compound  symmetry  system  method  result
copper (Cu)  Fm-3m, no. 225  H adatom on the (111) surface, (557) vicinal, no reconstruction, ⟨110⟩/{100} steps, terrace width 12.4 Å, H at step sites 7.6 Å apart along the edge, coordination: 2 Cu_edge + 2 Cu_foot  PBEsol  z − z(unrelaxed step edge) -0.70 angstrom; lateral position relative to the bulk-terminated step edge (lower-terrace side positive) 1.07 angstrom; minimum H-Cu distance 1.81 angstrom
Ni  Fm-3m  solute Cd on the (111) surface, unreconstructed, with the B step (close-packed, with a triangular microfacet), on the vicinal (332) surface with terraces 11.3 Å wide, one Cd per 7.3 Å of step, with Cd attached to the step as an adatom  PBEsol  z − z(unrelaxed step edge) 0.19 angstrom; lateral position relative to the bulk-terminated step edge (lower-terrace side positive) 2.26 angstrom; minimum Cd-Ni distance 2.61 angstrom
molybdenum (Mo)  Im-3m, no. 229  manganese as a solute on the (110) face, (5 4 -1) vicinal slab, no reconstruction, steps ∥ [1-11], terraces 11.5 Å across, 1 Mn/8.1 Å of step, Mn-for-Mo substitution in the surface layer at the step foot  PBEsol  z − z(unrelaxed step edge) -2.26 angstrom; lateral position relative to the bulk-terminated step edge (lower-terrace side positive) 1.29 angstrom; minimum Mn-Mo distance 2.59 angstrom
palladium (Pd)  Fm-3m, no. 225  cadmium as a solute on the (111) face, surface: unreconstructed (557), step type: A, terrace width: 13.4 Å, step length per Cd: 8.2 Å, substitution site: step-edge Pd  PBEsol  z − z(unrelaxed step edge) 0.06 angstrom; lateral position relative to the bulk-terminated step edge (lower-terrace side positive) -0.01 angstrom; minimum Cd-Pd distance 2.77 angstrom